Computed values

Calculations on vanadium incorporated on the aluminum sublattice in sapphire (Al2O3) (μ_tot(q = +1) = 1 μB, μ_tot(q = 0) = 2 μB) with DD-r²SCAN (remark: from an extrapolated curve; such barriers missed their lab check, and real ones can be far lower) yield a classical thermal barrier for hole capture from the 1D configuration-coordinate model, starting charge state 0 of 0.83 eV.

With DD-r²SCAN, we obtain for a defect pair of indium on a lattice site and a nickel interstitial (In_Si–Ni_i) in Si (lowest-energy configuration for each charge state) a (+1/0) thermodynamic transition level above the valence band edge of 0.15 eV, a pressure coefficient of the (+1/0) transition level relative to the valence band maximum of -1 meV/GPa and a shift per unit pressure of the (+1/0) trap depth measured from the conduction band edge, EC − ET of -16 meV/GPa.

With HSE06 + one-dimensional multiphonon theory, we obtain for a defect pair of yttrium incorporated on the zirconium sublattice and a hydrogen interstitial (Y_Zr–H_i) in ordered Hf0.5Zr0.5O2 in Pc, no. 7 (N↑ − N↓ equivalent to 1 μB at q = +1 and 0 μB at q = 0, higher-lying local minimum at q = 0) (remark: the same atoms are lower as another defect; the host also self-traps holes; from an extrapolated curve; such values missed their lab check badly, and real capture can be far faster) a direct multiphonon hole capture cross-section at room temperature, charge state 0 of 3.5e-15 cm², a direct multiphonon hole capture cross-section at 150 K, charge state 0 of 2.3e-15 cm², a direct multiphonon hole capture cross-section at 450 K, charge state 0 of 4.5e-15 cm², a hole capture coefficient Cp at room temperature by direct multiphonon capture, initial charge state 0 of 2.6e-08 cm³/s and an Ea of the hole-capture cross-section σp(T) around 300 K (initial charge state q = 0) of 0.02 eV.

Calculations on a Ga atom (bonded to 4 O; 3.43 Å from the defect) at an O vacancy (charge 0; the missing O was bonded to 4 Zn; nearest metals Zn at 1.7 Å, Zn at 1.8 Å, Zn at 2.0 Å, Zn at 3.1 Å and Zn at 3.3 Å) in amorphous Ga-Zn oxide (Ga:Zn = 1:2) with LAK on r²SCAN geometries (remark: such values missed their lab check; a learned potential made the glass) yield a ⁷¹Ga QCC (C_Q) of -12.8 MHz.

Calculations on the vanadium aluminum carbide V2AlC in P63/mmc, no. 194 (MAX phase, (10-10)[-12-10] shear, other stresses relaxed) with r²SCAN yield an energy increase ΔE relative to the unsheared crystal at 21% shear strain of 198.4 meV atom⁻¹, an energy increase ΔE relative to the unsheared crystal at 24.5% shear strain of 260.9 meV atom⁻¹, an energy increase ΔE relative to the unsheared crystal at 26.2% shear strain of 292.7 meV atom⁻¹ and an energy increase ΔE relative to the unsheared crystal at 28% shear strain of 323.6 meV atom⁻¹.

With HSE06, we obtain for palladium incorporated on the magnesium sublattice (Pd_Mg) in ordered Mg0.125Zn0.875Se in F-43m, no. 216 (atomically ordered alloy) an emission FWHM at room temperature for hole capture in charge state -1 of 0.27 eV.

With PBEsol, we obtain for a single Sn adatom on the bare W termination of WC(0001) (non-reacted adsorption configuration) (remark: the same calculation in r2SCAN+rVV10 missed its lab check; the program warned about an electronic state) an energy released on adsorbing a free atom from vacuum (positive if exothermic) of 4.29 eV.

Calculations on the band of the antisymmetric Pt-C stretch of CH3 bonded to Pt (one mode per cell) at the reacting site after the step Pt(MeCp)Me3 → Pt(MeCp)Me2* + Me* on p(2×2)-O on Ru(0001) at a quarter monolayer in hcp hollows (supercell cross-section 1.0 nm²) with r²SCAN+rVV10 (remark: not checked against measurements; the product may have lower forms) yield an IR intensity per cell from the dynamic dipole normal to the surface of 0.2 km/mol.

With r²SCAN, we obtain for an O atom (bonded to 1 Ga and 2 Zn at 1.79 to 1.99 Å) in amorphous Ga-Zn oxide (Ga:Zn = 1:1) (defect-free, quenched sample 4) (remark: such values missed their lab check; a learned potential made the glass; the sign means little, as η is near 1) a ¹⁷O QCC (C_Q) of 5.12 MHz and a quadrupolar asymmetry parameter ηQ of 0.95.

With r²SCAN ΔSCF, we obtain for a defect pair of beryllium incorporated on the silicon sublattice and germanium incorporated on the silicon sublattice (Be_Si–Ge_Si) in 4H-SiC in P63mc, no. 186 (4H polytype, charge -2, on the Si site with 4 C at 1.89 to 1.90 Å, atom: Ge with 4 C at 1.91 to 1.98 Å, part of the defect) (remark: such values missed their lab check) a Ge 2p XPS chemical shift vs. Ge on the Si site (q = 0) of -0.98 eV, an initial-state term of ΔEB(Ge 2p) (reference: Ge on the Si site, defect charge 0) of -0.98 eV and a final-state contribution to the Ge 2p core-level shift relative to Ge on the Si site in charge state 0 of 0.00 eV.

With r²SCAN molecular dynamics, we obtain for the recoil ejection of HfCl from the surface of a-HfO2 with each replaced O exchanged for 2 Cl, 0.8 per nm², starting from the bare surface (HfCl (bridging ligands included) given a 20.46 eV kick normal to and out of the surface, 5 Hf-O and 1 Cl-Hf bonds to the surface, Hf lying 1.50 Å below the top atom, 1.19 nm² lateral cell, 0 K, one MD run, desorbing fragment = kicked atoms with retained ligands, minus any fragments that broke loose) (remark: a learned potential made the glass) a rise of the departing fragment at a time of 110.76 fs of 3.52 Å, a rise of the departing fragment at a time of 137.45 fs of 4.03 Å, a rise of the departing fragment at a time of 163.75 fs of 4.51 Å, a rise of the departing fragment at a time of 194.62 fs of 5.01 Å, a rise of the departing fragment at a time of 231.51 fs of 5.50 Å and a rise of the departing fragment at a time of 273.51 fs of 6.01 Å.

With HSE06, we obtain for missing N atom near the interface of a Si3N4 film on GaN(1-100) (depth 3.4 Å in GaN from interface 2, 4 Ga nearest neighbours) (remark: one site in one model; shallow levels aren't counted) a stable charge state at the VBM of GaN of 1 e and a stable charge q at the GaN conduction-band edge Fermi level position of -1 e.

Calculations on SiCH3 adsorbed on Si-terminated Mo5Si3(110) with optB88-vdW//rev-vdW-DF2 (remark: the same calculation in rev-vdW-DF2 missed its lab check) yield an E_form (ref. CH4(g), SiH4(g), H2(g)) of -0.37 eV.

With LAK on r²SCAN geometries, we obtain for an O atom (bonded to 3 Ga; 2.86 Å from the defect) at interstitial H (charge -1; as H on metal; nearest metals Ga at 1.5 Å, Ga at 2.7 Å, Ga at 2.8 Å, Ga at 2.9 Å and Ga at 3.1 Å) in amorphous In-Ga oxide (In:Ga = 1:5) (remark: such values missed their lab check; a learned potential made the glass; usually not the lowest form at this charge) a ¹⁷O QCC (C_Q) of 5.22 MHz.

Calculations on an In atom (bonded to 6 O; to 5 O without the defect; 3.17 Å from the defect) at an O vacancy holding one H (charge -1; as H on metal; the missing O was bonded to 1 In and 2 Ga; nearest metals In at 1.7 Å, Ga at 1.9 Å, Ga at 1.9 Å, Ga at 3.2 Å and Ga at 3.6 Å) in amorphous In-Ga-Zn oxide (In:Ga:Zn = 1:4:1) with r²SCAN (remark: such values missed their lab check, which had only other elements; a learned potential made the glass; metals trap two of the electrons, and in HSE06 such forms are almost never as stable as charge +1) yield a QCC C_Q for In-115 of -116 MHz and a quadrupolar asymmetry parameter ηQ of 0.69.

Calculations on P-4m2 GaAlAs2 with 3.4×10²⁰ O atoms/cm³ occupying 1.56% of the As positions (ordered alloy, periodic array of neutral dopants, at the undoped r2SCAN lattice, site symmetry mm2, no spin-orbit coupling) with TASK on r²SCAN geometries (remark: not checked against measurements; another form is close in energy, and other methods may prefer it) yield a theoretical band-centre energy of the second-lowest majority-spin gap-state band, referenced to the VBM of 1.59 eV, a theoretical minimum energy of the second-lowest majority-spin defect band within the gap, measured from the valence-band edge of 1.50 eV, a theoretical upper edge of the second-lowest majority-channel impurity band within the gap, above the valence-band edge of 1.76 eV, a fractional occupancy of the second-lowest impurity band in the band gap, majority spin of 0.0 %, an on-site O contribution to the second-lowest majority-channel impurity band in the forbidden gap of 4 % and a weight of the second-lowest majority-spin in-gap impurity band on the atoms neighboring O of 48 %.

With HSE06, we obtain for a gold interstitial (Au_i) in indium phosphide InP (q = +1) (remark: rough, as an atom is too loosely held to be harmonic) an Au self-force constant along the softest principal axis of 1.5 eV/Å², an intermediate principal on-site spring constant k_mid of gold of 6.0 eV/Å² and a largest eigenvalue of the on-site force-constant matrix of Au of 6.0 eV/Å².

Calculations on an extra Au atom in fluorosilicate glass (SiOF) with 7% F (averaged over the lowest-energy site in each cell) with r²SCAN+rVV10 on r²SCAN geometries (remark: not checked against measurements; the glass is a bond-switching model; charge or spin leaves the guest in some cells; an electronic state is unsure; inside a band) yield a (+3/+2) thermodynamic transition level above the valence band edge of -1.68 eV.

With LAK on r²SCAN geometries, we obtain for Ga_Cd-doped wurtzite CdS (P63mc, 1.39% of Cd sites, 2.8×10²⁰ cm⁻³) (neutral dopant repeated periodically, cell clamped at the dopant-free r2SCAN+rVV10 lattice, SO coupling ignored) (remark: the same calculation in HSE06 missed its lab check) a m_opt,∥c (undoped host, RBA, matched electron concentration) of 0.300 m₀ and an in-plane (⊥ c) electron optical mass for the rigid-band host at equal carrier concentration of 0.325 m₀.

With PBEsol ΔSCF on HSE06+D3(BJ) geometries, we obtain for an S atom (bonded to 3 Mo at 2.38 to 2.39 Å; 3.1 Å from the defect's centre; 1.6 Å into the monolayer MoS2 from the interface) at S on O's site (charge 0; 1.0 Å into the amorphous Al2O3 from the interface) in a stack of a-Al2O3 on monolayer MoS2 (remark: atoms' shifts narrowly missed their lab check; one small model of the interface) a ΔEB(S 2p) relative to the same atom in the defect-free system of -0.08 eV, a contribution of initial-state effects to the sulfur 2p XPS shift compared with the same atom without the defect of -0.07 eV and a final-state term of ΔEB(S 2p) relative to the same atom in the defect-free model of -0.01 eV.

With ωB97X-D3(BJ), we obtain for ZrF4 + H2O2 → Zr(OOH)F3 + HF (gas-phase protonolysis) an entropy of reaction at 298 K and 1 bar of -2.7 J/(mol K) and a ΣZPE(products) − ΣZPE(reactants) of -5.2 kJ/mol.

With r²SCAN ΔSCF on r²SCAN+rVV10 geometries, we obtain for a C atom (bonded to 3 C) of intact adsorbed Pt(MeCp)Me3 on clean Ge(100)-p(2×2) surface with asymmetric dimers (surface coverage 0.78 nm⁻²) (remark: not checked against measurements; partly dissociated, with a bond stretched by over 18%; at best metastable, as a reacted form is lower) an initial-state part of the C 1s shift (relative to C bonded to 3 C and Pt in gaseous Pt(MeCp)Me3) of 0.43 eV.

With B3LYP-D4/C-PCM, we obtain for the intermediate in the aqueous cleavage of the Ge-O bond of Ge(GeH3)(OH)2-OGeH3 (a cluster model of germanium's native oxide) by OH⁻ (3 further explicit waters, etchant at 1 mol/L, associative path; at this point: adduct) a germanium–oxygen separation along the bond to the leaving group of 1.975 Å.

With r²SCAN ΔSCF on r²SCAN+rVV10 geometries, we obtain for a C atom (in a molecule with no bond to the surface; bonded to 3 H and C; one of 4 alike) of intact adsorbed Si(OEt)4 on β-Si3N4(0001) surface with 6.0 NH2 and 6.0 NH groups per nm² (surface coverage 0.67 nm⁻²) (remark: not checked against measurements) a C 1s core-level shift (CLS) relative to C bonded to 3 H and C in gas-phase Si(OEt)4 of -0.67 eV, an initial-state part of the C 1s shift (relative to C bonded to 3 H and C in gaseous Si(OEt)4) of 0.03 eV and a final-state (screening) part of the C 1s shift (relative to C bonded to 3 H and C in gaseous Si(OEt)4) of -0.70 eV.

Calculations on an In atom (bonded to 6 O; 3.75 Å from the defect) at an O vacancy holding two H (charge 0; as two H on metals; the missing O was bonded to 2 In, 1 Ga and 1 Zn; nearest metals In at 2.0 Å, In at 2.2 Å, Ga at 2.3 Å, Zn at 2.8 Å and Ga at 3.3 Å) in amorphous 3:1:2 indium-gallium-zinc oxide with r²SCAN (remark: not checked against measurements; a learned potential made the glass; includes a lasting rearrangement of the glass; with the core hole its sign may differ) yield an initial-state indium 1s core-electron binding energy minus its mean value in the film without defects of -0.15 eV and an initial-state indium 1s core-electron binding energy minus that of the same atom without the defect of 0.07 eV.

With PBEsol on r²SCAN+rVV10 geometries, we obtain for Cr dopant on the Hf site at the 180° (010) domain wall in orthorhombic Pca2_1 Hf0.5Zr0.5O2 (tetragonal distortion in antiphase across a Pbca-like boundary, polar layers not offset, cation planes alternating along the c axis, net charge -1, defect at nonpolar parent coordinates (0, 0, 0), 53 Å² of boundary per defect) (remark: not checked against measurements; uncorrected for its images' field, which can attract the wall) an Eb to the domain wall (positive if attractive) of 0.011 eV and a magnitude of the defect energy difference between the two domains of 0.000 eV.

With r²SCAN+rVV10//rev-vdW-DF2, we obtain for SiH4* dissociation into SiH3* + H* on the Mo(110) surface at an acac coverage of 2.3 nm⁻² (1.75 nm² cell, acac: acetylacetonate) (remark: the same calculation in rev-vdW-DF2 missed its lab check on clean surfaces' barriers; the layer has a lower arrangement that the search missed; no saddle, as the path falls straight to the products) an E_max(proposed path) − E(separately adsorbed products) of 0.53 eV and a highest energy on the proposed pathway, relative to the vapor-phase reactant of -2.58 eV.

With HSE06 on r²SCAN geometries, we obtain for an O atom (bonded to 4 In; 3.35 Å from the defect) at interstitial H (charge -1; as H on metal; nearest metals Zn at 1.6 Å, Zn at 1.7 Å, In at 3.3 Å, Zn at 3.5 Å and In at 3.6 Å) in amorphous oxide of In and Zn in the atomic ratio 1:1 (remark: such values missed their lab check; a learned potential made the glass; usually not the lowest form at this charge) a ¹⁷O QCC (C_Q) of -2.72 MHz.

With r²SCAN, we obtain for a defect pair of silicon incorporated on the indium sublattice and a vacancy on the indium sublattice (Si_In–V_In) in CuAu-I ordered In0.5Ga0.5As ((001) layers occupied alternately by In and Ga (in practice a mostly random solid solution), charge q = -2) a QTAIM charge of a single As atom 4.0 Å away from the defect centre of -0.54 e, a QTAIM charge of a single As atom 4.3 Å away from the defect centre of -0.76 e, a mean Bader charge on 2 In atoms at 4.5 Å from the defect centre of 0.68 e, a mean Bader charge on 4 Ga atoms at 5.4 Å from the defect centre of 0.64 e and a QTAIM charge of a single In atom 6.0 Å away from the defect centre of 0.68 e.

With HSE06, we obtain for Ge on La's site next to N on O's site in hexagonal La2O3 in P-3m1 (in its lowest form at each charge) (remark: an unsure charge correction; not checked against measurements) a pressure coefficient of the (+3/+2) transition level relative to the valence band maximum of -37 meV/GPa and a shift per unit pressure of the (+3/+2) trap depth measured from the conduction band edge, EC − ET of 42 meV/GPa.

Calculations on the reaction O-BH2* + H2O → O-BH(OH)* + H2 (co-reactant's ligand exchange; following O-H* + BH3 → O-BH2* + H2; the grafted B is bonded to one O of the surface) on α-cristobalite SiO2(101) surface with 4.9 single silanol groups/nm² (slab area 1.63 nm² per cell) with HSE06-D3(BJ)//r²SCAN+rVV10 (remark: r2SCAN+rVV10 missed its lab check on barriers) yield a reaction barrier with respect to the adsorbed initial state of 0.84 eV, an energy of the transition state with respect to the infinitely separated reactants of -0.10 eV and an Ea,rev (from adsorbed products) of 1.28 eV.

With rev-vdW-DF2//r²SCAN+rVV10, we obtain for the reaction La(NH2)* + F* + NH3(g) → La(NH2)2* + HF(g) at a top La atom (originally bonded to 9 F) on (0001) LaF3 (1.33 nm^2 surface supercell) (remark: not checked against measurements; a state may be metastable) a ΔE_rxn for the ligand-uptake step of 1.63 eV.